Calculated properties

vacuum-separated HfO2 (101) slab containing 4 cation planes and constructed from the non-centrosymmetric orthorhombic structure (space group Pca2_1), polar axis c, bare; r2SCAN+rVV10 (remark: not checked against measurements; it may have no barrier to the lower form; only metastable); vacuum level difference between the polar faces (positive minus negative) -1.14 eV
α-cristobalite SiO2(101) with 4.9 single silanols per nm², then modified (added HF: 3.7 per nm²), recoil ejection of HF from the surface, kick along the outward normal to the group HF as a whole, which has no covalent bonds to the surface and whose F lies 0.45 Å below the highest atom, 1.63 nm² cell at 0 K, one trajectory after a recoil of 1.359 eV, the departing fragment being the kicked atoms with any ligands that hung on them, less any that have broken away; r2SCAN molecular dynamics (remark: may be off, as the trajectory didn't conserve energy well); m_sph of the departing fragment at t = 130.3 fs 0.00 μB; m_sph of the departing fragment at t = 164.8 fs 0.00 μB; m_sph of the departing fragment at t = 205.3 fs 0.00 μB; m_sph of the departing fragment at t = 328.3 fs 0.00 μB